Computed values

Q: What does DFT-PBEsol give for the Mg3HfTi2N6 (010) surface in C2/m (4.6 Å film)?
A: The surface energy per unit area is 2.93 J/m^2.

Q: What does r2SCAN+SOC give for the MgY3Ir3Zn2 (010) surface in Amm2 (18.3 Å film) (remark: doubtful: it includes the strain energy of another functional's geometry)?
A: The surface energy per unit area is 1.50 J/m^2.

Q: What does optB88-vdW give for the ScHfZnIn (110) surface in P4mm (8.9 Å film) (remark: doubtful: it includes the strain energy of another functional's geometry)?
A: The surface energy per unit area is 1.47 J/m^2.

Task: estimate the DFT-HSE06 result for the MgPd3P (010) surface in P21/m (7.8 Å film) (remark: doubtful: it includes the strain energy of another functional's geometry).
Answer: surface energy per unit area 1.07 J/m^2

Task: estimate the DFT-r2SCAN result for the Cd4HgS3Se2 (010) surface in R3m (8.4 Å film).
Answer: surface energy per unit area 0.35 J/m^2

Q: What does DFT-HSE06 give for the (001) surface of YGe in I41/amd (10.6 Å film) (remark: doubtful: it includes the strain energy of another functional's geometry)?
A: The surface energy per unit area is 0.98 J/m^2.

Task: estimate the AM05 result for the Ni4ZnAl3 (110) surface in P4/mmm (10.1 Å film) (remark: doubtful: it includes the strain energy of another functional's geometry).
Answer: surface energy per unit area 2.08 J/m^2

Task: estimate the MACE-MPA-0 (machine-learned potential) result for the VTaO4 (010) surface in P21/c (9.4 Å film).
Answer: surface energy per unit area 1.05 J/m^2

Q: What does DFT-PBEsol give for the Mg2Cu3P (10-10) surface in P63/mmc (4.3 Å film)?
A: The surface energy per unit area is 1.23 J/m^2.

Task: estimate the EAM (force field) result for the WPt2 (001) surface in Cmcm (9.0 Å film).
Answer: surface energy per unit area 2.05 J/m^2

Q: What does DFT-HSE06 give for the CaZnAl (100) surface in Imm2 (4.5 Å film) (remark: doubtful: it includes the strain energy of another functional's geometry)?
A: The surface energy per unit area is 0.98 J/m^2.

Task: estimate the DFT (LDA) result for the BaMgPdAl (11-20) surface in R3m (11.2 Å film) (remark: doubtful: it includes the strain energy of another functional's geometry).
Answer: surface energy per unit area 0.83 J/m^2

Q: What does DFT-HSE06 give for the (0001) surface of Ti6Ta2Mo in P-3 (8.4 Å film) (remark: doubtful: it includes the strain energy of another functional's geometry)?
A: The surface energy per unit area is 2.42 J/m^2.

Q: What does DFT-PBEsol give for the OsRuP4 (110) surface in P2/m (5.0 Å film)?
A: The surface energy per unit area is 1.14 J/m^2.

Q: What does DFT-r2SCAN give for the MnCo8 (001) surface in I4/mmm (6.9 Å film)?
A: The surface energy per unit area is 2.40 J/m^2.

Q: What does HISS give for the Cs2GeCl5Br (100) surface in I4mm (7.3 Å film) (remark: doubtful: it includes the strain energy of another functional's geometry)?
A: The surface energy per unit area is 0.09 J/m^2.

Task: estimate the DFT-r2SCAN result for the Ir3Zn7 (110) surface in C2/m (14.7 Å film).
Answer: surface energy per unit area 1.64 J/m^2

Q: What does PET-MAD-S 1.6 (machine-learned potential) give for the (001) surface of Ag8Al in I4/mmm (6.1 Å film)?
A: The surface energy per unit area is 1.05 J/m^2.

Task: estimate the DFT-PBEsol result for the RbSnCl3 (100) surface in P21/m (5.5 Å film).
Answer: surface energy per unit area 0.11 J/m^2

Q: What does DFT-HSE06 give for the (100) surface of AgTaO3 in P4/mbm (5.5 Å film)?
A: The surface energy per unit area is 0.77 J/m^2.

Q: What does DFT-PBEsol give for the Mg4Ir2GeSi (11-20) surface in P-6m2 (4.2 Å film)?
A: The surface energy per unit area is 1.36 J/m^2.

Q: What does r2SCAN+D3(BJ)-ATM+SOC give for the (11-20) surface of TiNbMo in P3m1 (6.7 Å film) (remark: doubtful: it includes the strain energy of another functional's geometry)?
A: The surface energy per unit area is 2.67 J/m^2.

Task: estimate the r2SCAN+D3(BJ)-ATM result for the CsCl-type CaPd (110) surface in Pm-3m (7.4 Å film).
Answer: surface energy per unit area 0.97 J/m^2

Q: What does DFT-HSE06 give for the GaB2P3 (100) surface in Imm2 (5.1 Å film)?
A: The surface energy per unit area is 1.32 J/m^2.

Q: What does DFT-PBEsol give for the Ti4TaRu3Cu2 (11-20) surface in R3m (4.3 Å film)?
A: The surface energy per unit area is 2.17 J/m^2.

Task: estimate the DFT-PBEsol result for the Ta2Nb3Ru (010) surface in Cmmm (13.6 Å film).
Answer: surface energy per unit area 2.58 J/m^2

Task: estimate the DFT-HSE06 result for the Mg2Pt3Pd8 (010) surface in P-1 (17.7 Å film) (remark: doubtful: it includes the strain energy of another functional's geometry).
Answer: surface energy per unit area 1.59 J/m^2

Task: estimate the DFT-r2SCAN result for the (100) surface of Ca2CdBi2 in Cmc21 (9.5 Å film).
Answer: surface energy per unit area 0.72 J/m^2

Task: estimate the DFT-HSE06 result for the ordered Ta0.875Nb0.125 (100) surface in I4/mmm (4.6 Å film) (remark: doubtful: it includes the strain energy of another functional's geometry).
Answer: surface energy per unit area 2.61 J/m^2

Q: What does DFT-PBEsol give for the Ba2Y2O5 (010) surface in C2/m (6.4 Å film)?
A: The surface energy per unit area is 0.86 J/m^2.

Q: What does DFT-PBEsol give for the Li2TaO3 (010) surface in C2/m (13.2 Å film)?
A: The surface energy per unit area is 1.86 J/m^2.

Task: estimate the r2SCAN+SOC result for the Y2CuAl3 (010) surface in Cm (11.1 Å film).
Answer: surface energy per unit area 1.41 J/m^2